| Compound | Space group | Case | Theory | Remark | Result |
|---|---|---|---|---|---|
| water-solvated [Mg(NO3)(OH)(H2O)4] complex | - | octahedral, singlet, ligand bound by 1 O; ligand, in any protonation state: nitrate | ωB97M-V/SMD//B3LYP-D4 with no outer waters | - | highest occupied molecular orbital (HOMO) energy -9.905 eV; LUMO energy (may be a diffuse state) 0.579 eV; Gibbs energy of solvation in a continuum solvent -160.3 kJ/mol; molecular dipole moment 5.89 D |
| F-substituted AlN(0001) (2.0 N per nm² → 3 F each, F/Al_top = 3/4) | - | removal of one surface atom as AlF3(g), 1.00 nm² cell | rev-vdW-DF2//r2SCAN+rVV10 | not checked against measurements; a rebuilt layer, which a real surface needn't reach; an upper bound; the polar slab has an unscreened field | energy cost of removal at the easiest site found, with any ligands abstracted from the surface 3.33 eV |
| gallium zinc oxide (amorphous, 2 Ga per 1 Zn) | - | Zn atom (bonded to 4 O at 1.95 to 2.09 Å), defect-free, quenched sample 4 | HSE06 on r2SCAN geometries | such values missed their lab check; a learned potential made the glass | ⁶⁷Zn quadrupolar coupling constant C_Q 13.4 MHz |
| hafnium nitride (HfN) | Fm-3m, cubic | in tension along [110], other stresses relaxed | RPBE | the same calculation in r2SCAN missed its lab check; in r2SCAN an instability sets in before the peak | ideal strength in tension (first peak of the true stress vs. strain curve) 41.1 GPa |
| grain-boundary diffusion of Mn along the Σ11 (113)[1-10] symmetric tilt boundary of fcc Ir | - | - | RPBE | the same calculation in r2SCAN missed its lab check | energy of Mn in the substitutional position above its ground-state configuration there 0.00 eV; energy of the Mn_Ir–V_Ir pair relative to the most stable Mn state there 1.28 eV |
| β-Si3N4(0001) with 6.0 NH2 and 6.0 NH per nm² | - | band of the C-C stretch of CH3 bonded to C (mixed with the rock of CH3 bonded to C; the higher in wavenumber of 2 such; 2 modes per cell) at the reacting site after the step N-H* + Hf(NEtMe)4 → N-Hf(NEtMe)3* + HNEtMe, 1.5 nm² cell | r2SCAN+rVV10 | not checked against measurements; the product may have lower forms | absolute IR intensity A per cell (E-field perpendicular to the surface) 2.1 km/mol |
| interstitial Si near the interface of SiO2 on Si(001) (model 3) | - | 2.3 Å into the amorphous SiO2 from interface 1, bonded to 2 O + 2 Si at charge +2, bonded to 3 Si at charge -2 | r²SCAN | one site in one model; one charge is only metastable; includes a wider rearrangement of the stack; the defect moves or rebonds away from this site; not converged with the cell's size; its depth differs with its charge; the same calculation in HSE06 missed its lab check | Et − Ev (+2/0), Si -0.96 eV; Et − Ev (+1/0), Si -1.77 eV; Et − Ev (0/-1), Si 2.35 eV; Et − Ev (0/-2), Si 2.14 eV |
| zinc-blende gallium antimonide | F-43m, cubic | Au_i | DD-RSH-CAM | an unsure finite-size correction; a lower state may be missing; a charge may not be stable; unreliable, as a larger cell changes the relaxation energy greatly; this method missed its lab check on levels | relaxation energy for hole capture in charge state 0 0.27 eV; mean phonon energy ħω for hole capture at q = 0 11 meV |
| wurtzite gallium nitride | P63mc, hexagonal | (Fe_Ga + Sc_Ga) complex, charge 0, spin 5/2, about C1 symmetry, nucleus: Ga with 4 N at 1.93 to 1.96 Å, 3.21 Å from the atom with the most spin | r2SCAN on HSE06 geometries | - | ⁶⁹Ga quadrupole coupling constant -4.31 MHz; Voronoi spin population of the atom 0.012 electrons |
| cubic diamond (carbon) | - | (B_C + S_C) complex, charge -1, atom: S with 3 C at 1.73 to 1.75 Å and 1 B at 1.75 Å, part of the defect | PBEsol ΔSCF on r2SCAN geometries | such values missed their lab check, which had only other elements; one k-point can split like atoms by about 0.3 eV | S 2p XPS chemical shift vs. S on the C site (q = +2) -6.58 eV |
| Ti2CN | I41/amd | Zr on Ti's site, an ordered alloy | RPBE on r2SCAN geometries | not checked against measurements | solution energy of Zr relative to bulk Zr and bulk Ti 0.47 eV |
| the reaction Al(CH3)3Cl* + ZrCpCl2* → Zr(CH3)CpCl2* + Al(CH3)2Cl* on Al-terminated D023-ZrAl3(110) | - | - | r2SCAN+rVV10//rev-vdW-DF2 | this method puts whole depositions too far uphill | reaction energy relative to isolated adsorbed species, without coadsorbate interactions -0.29 eV |
| tetragonal rutile tin dioxide | - | (Al_Sn + Al_Sn) complex, charge -1, spin 1/2, about Cs symmetry, nucleus: Al with 6 O at 1.89 to 2.11 Å, part of the defect, 2.11 Å from the atom with the most spin | r2SCAN on HSE06 geometries | the isotropic part lacks core polarization | ²⁷Al Fermi contact coupling A_iso -13.8 MHz; ²⁷Al dipolar hyperfine coupling b (A∥ = a_iso + 2b) 0.66 MHz |
| slab of Si(100)-(2×1) with each dimer atom capped by one H and HF subsequently added at an areal density of 2.5 nm⁻² | - | recoil ejection of H from the surface, kick along the outward normal to the H atom, which has 1 H-Si bond to the surface and lies 0.31 Å below the highest atom, 1.18 nm² cell at 0 K | RPBE on r2SCAN geometries | the same calculation in r2SCAN missed its lab check on differences between elements' cohesive energies | energy to remove a neutral H atom to infinity without relaxation 3.34 eV |
| tetragonal (P42/nmc) ZrO2 with Ho on 6.25% of the cation sites and compensating vacancies on 1.56% of the O sites | - | stress-free, one quasi-random Zr30Ho2O63 cell | HSE | not checked against measurements | shortest axis of the pseudocubic unit cell 5.092 Å; intermediate pseudocubic lattice parameter 5.098 Å; length of the longest pseudocubic cell edge 5.182 Å |
| amorphous In-Ga-Zn-O (In:Ga:Zn = 1:3:2) | - | Zn atom (neighbours O at 1.91, 2.01, 2.07 and 2.08 Å; nearest metal Ga at 3.08 Å; 2.51 Å from the defect) at interstitial H (charge +1; as a hydroxyl; nearest metals Zn at 2.5 Å, Zn at 2.5 Å, In at 2.6 Å, In at 2.7 Å and In at 2.8 Å) | LAK ΔSCF on r2SCAN geometries | not checked against measurements; a learned potential made the glass; without the cell's charged background, about 0.2 eV higher per unit of positive charge | core-electron binding energy shift ΔCEBE of Zn 2p from the Zn mean in the defect-free film 0.51 eV |
| (100) LiF surface | - | ligand transfer F* + Hhfac → hfac* + HF, which hands hfac to a top Li atom (originally bonded to 5 F), 1.18 nm² cell | RPBE//r2SCAN+rVV10 | r2SCAN+rVV10 missed its lab check on barriers; a higher saddle may lie on the way; a lower path may exist; no saddle was found; the barrier may be largely the molecule's release from another site; the product has a lower form | effective activation energy Ea,eff (largest uphill climb from any state to a later one, desorption included) 1.64 eV |
| zinc-blende cadmium telluride | - | (Na_Cd + H_i) complex, charge 0, C3v symmetry, local vibrational mode: the 4th highest of 4, mostly of atoms other than the defect's H and Na, 2-fold degenerate | r²SCAN | may lie within the host's longitudinal optical band | fractional contribution of the defect's sodium atom to the kinetic energy of the mode 0.07; fraction of the mode's kinetic energy on a nearby Te atom (largest contribution among 3 such atoms) 0.06; mode kinetic energy fraction on the 2nd-largest contributor of 3 nearby Te atoms 0.05; fraction of the mode's kinetic energy on a nearby Te atom (3rd largest contribution among 3 such atoms) 0.05 |
| gaseous Cr(CO)5(N2)⁺ | - | doublet, cation of: pentacarbonyl(dinitrogen)chromium | ωB97X-D3(BJ) | - | max. Hirshfeld spin population per carbonyl ligand 0.05; Hirshfeld spin population on the dinitrogen ligand 0.03 |
| adsorbed SiBr3CH3 on Si-terminated Mo5Si3(110) | - | - | rev-vdW-DF2 | an adsorbed state has a lower form, perhaps behind a barrier | ΔZPE_ads 0.02 eV; adsorbate net charge from Bader charge analysis -0.04 e; adsorbate-induced work function change, one adsorbate per 1.01 nm² -0.75 eV; highest adsorbate normal-mode frequency (harmonic approximation) 3041 1/cm |
| indium gallium oxide (amorphous, 1 In per 2 Ga) | - | O atom (neighbours In at 2.10 Å (which has 5 O), In at 2.15 Å (5 O), In at 2.16 Å (6 O); 2.56 Å from the defect) at interstitial H (charge -1; as H on metal; nearest metals In at 1.8 Å, Ga at 2.3 Å, Ga at 2.5 Å, In at 3.0 Å and In at 3.1 Å) | HSE06 ΔSCF on r2SCAN geometries | not checked against measurements; a learned potential made the glass; usually not the lowest form at this charge; without the cell's charged background, about 0.2 eV higher per unit of positive charge | core-electron binding energy shift ΔCEBE of O 1s from the O mean in the defect-free film -1.24 eV |
| ordered Hf0.5Zr0.5O2 | Pc, monoclinic | Sc_Hf, net spin 2 μB at charge +1 and 1 μB at charge 0 | DD-r2SCAN | the same atoms are lower as another defect; such values missed their lab check | vertical luminescence energy for conduction-band electron capture, initial defect charge +1 4.09 eV |
| gallium vacancy near the interface of SiO2 with the two polar faces of GaN | - | 6.0 Å into the GaN from interface 1, the Ga face, (0001), of GaN against SiO2, at a site bonded to 4 N | HISS | one site in one model; shallow levels aren't counted; the defect moves or rebonds away from this site | energetically favoured charge state with EF at the top of the GaN valence band 4 e; equilibrium charge state with EF at the conduction band edge of GaN -3 e |
| monoclinic ZrO2(010) between TiN(001) electrodes with 5.5 more O per nm² | - | added N atom (bonded to 1 N at 1.36 Å, 2 Ti at 2.00 to 2.03 Å and 1 Zr at 2.35 Å; 0.7 Å outside the electrode's outer plane) at N on O's site (0.7 Å outside the electrode's outer plane) in a stack | PBEsol ΔSCF on r2SCAN geometries | atoms' shifts narrowly missed their lab check; one small model of the interface; includes a wider rearrangement of the stack; atoms move off their sites | N 1s BE (vs. EF, calibrated to one measured line) 397.68 eV; N 1s core-level shift relative to the mean binding energy inside the defect-free electrode 0.28 eV; initial-state (IS) core-level shift ΔEIS of N 1s, with the mean binding energy inside the electrode of the defect-free system taken as zero 0.03 eV; final-state shift ΔE_final(N 1s) from the defect-free electrode-interior average 0.25 eV |